With transition-state theory on optB88-vdW//r²SCAN+rVV10, we obtain for the reaction Ru(tmm)(CO)3 → Ru(tmm)(CO)2* + CO* (Ru(tmm)(CO)3 = tricarbonyl(trimethylenemethane)ruthenium) at a full inhibitor layer of pyridine (bound by pyridine → C5H4N* + ½ H2; 4.7 per nm²) on bare W(110) (1.48 nm² cell, gas at 10 Pa) (remark: not checked against measurements; a higher saddle may lie on the way; an unconfirmed saddle; the inhibitors move aside, over an unknown barrier; with estimated vibrations) a log10(net TOF / s⁻¹) at 150 °C, without competing reactions of -26.2, a log10(net TOF / s⁻¹) at 250 °C, without competing reactions of -21.8 and a log10(net TOF / s⁻¹) at 350 °C, without competing reactions of -18.8.